- BiMoO4 (Cmcm): r2SCAN+rVV10 mean atomic volume 13 A^3/atom
- CuCdO2 (C2/m): r2SCAN+U magnetic moment per atom 0.0 Bohr magnetons per atom
- ZrNb2MoAs4(101) slab (Pm): r2SCAN surface energy σ 1.3 J m-2
- ScIr3B2 (P6/mmm): r2SCAN (remark: the magnetic order is undecided) magnetic moment per atom 0.0 Bohr magnetons per atom
- CuNiCoFeO4 (P4/nmm): r2SCAN+U mean atomic volume 10 A^3/atom
- Bi3Os3O11 (Pn-3), (111) surface: r2SCAN workfunction 4.6 eV
- Na4MgWO6 (C2): r2SCAN+rVV10 ΔEf -2.3 eV/atom
- ScInSb2 (P3m1): r2SCAN+rVV10 theoretical density 5.53 g/cm3, energy above the lowest-energy combination of other phases 221 meV per atom, crystal binding energy relative to isolated atoms 3.56 eV/atom, DOS at the Fermi level 0.07 per eV per atom